Simulation summary

r²SCAN on r²SCAN+rVV10 geometries gives an isolated slab with 8 metal-atom layers built from bulk P21/c HfO₂ in the (011) orientation (in-plane lattice: relaxed, reference area: as cut, surfaces: bare) (remark: not checked against measurements) a γ_surf (mean of both faces) of 1.73 J/m2, an energy with respect to the bulk monoclinic (P21/c) phase of 502.3 meV per cation and a size of the vacuum-level shift from one face to the other of 0.01 eV. one-shot HSE06 on r²SCAN+rVV10 orbitals and geometries gives a substrate-free ZrO₂ film 4 cation layers thick, cut parallel to the (110) plane of the non-polar Pbcn crystal (indexing cell 5.0 Å × 5.6 Å × 5.2 Å, H₂O uptake of 3 per 39 Å² per side) (remark: the same calculation in r2SCAN+rVV10 missed its lab check; the Pbcn crystal isn't quite a minimum; it may have no barrier to the lower form; only metastable) a γ_surf (mean of both faces, relative to the crystal and free H2O at 0 K) of -0.19 J/m2 and an energy of adsorption on the initially bare film, per H₂O (negative when energetically favoured) of -1.327 eV. r²SCAN on r²SCAN+rVV10 geometries gives an isolated slab with 8 metal-atom layers built from bulk P21/c Hf₀.₅Zr₀.₅O₂ in the (110) orientation (Hf and Zr occupying alternate planes, +3% equibiaxial strain, adsorbate-free) (remark: not checked against measurements) a γ_surf (mean of both faces, relative to the equally strained crystal) of 1.48 J/m2, an energy difference ΔE relative to the undeformed monoclinic (P21/c) bulk crystal of 519.9 meV per cation, an E_rel of the parent bulk at equal strain (ref. unstrained bulk m-phase, P21/c) of 52.1 meV per cation and a size of the vacuum-level shift from one face to the other of 0.01 eV. r²SCAN on r²SCAN+rVV10 geometries predicts that a free-standing (0001) film of 8 cation layers cut from α (corundum, R-3c) Al2O3 (indexed on a 4.8 × 4.8 × 13.0 Å cell, with 1 × (O replaced by 2 F) on each face per 20 Å² cell) (remark: not checked against measurements) has a γ_surf (mean of both faces, relative to the crystal and free HF and H2O at 0 K) of -0.01 J/m2, an energy relative to the bulk α (corundum, R-3c) phase and free HF and H2O at 0 K of -1.3 meV per cation, a reaction energy ΔEr of the pristine film with HF, releasing H₂O, per O replaced by 2 F (negative if favourable) of -2.349 eV and a size of the vacuum-level shift from one face to the other of 0.00 eV.